formula; symmetry; theory; net magnetization [μB/atom]
Sr2OTe; P4/nmm; r2SCAN; 0.0